| compound | space group | system | method | A$_{iso}$(¹³C) [MHz] | anisotropic ¹³C HFC A$_{aniso}$ (A∥ = A$_{iso}$ + 2A_aniso) [MHz] | integrated spin magnetization in the atom's Voronoi volume [electrons] | site-projected net spin of s character (PAW sphere) [electrons] | site-projected net spin of p character (PAW sphere) [electrons] |
|---|---|---|---|---|---|---|---|---|
| 3C-SiC | - | pair made of a C-on-Si antisite defect and a vacant Si site, 3C polytype, charge -1, spin 3/2, about Cs symmetry, nucleus: C with 4 C at 1.57 to 1.67 Å, part of the defect, 1.57 Å from the atom with the most spin | HSE06 | -8.61 | 0.36 | -0.010 | -0.004 | -0.017 |
| C | Fd-3m, no. 227 | pair made of substitutional S and interstitial C, charge +1, spin 1/2, about C1 symmetry, nucleus: C with 3 C at 1.33 to 1.47 Å and 1 S at 1.73 Å, part of the defect, 1.33 Å from the atom with the most spin | HSE06 | -27.3 | -2.66 | 0.002 | -0.004 | -0.012 |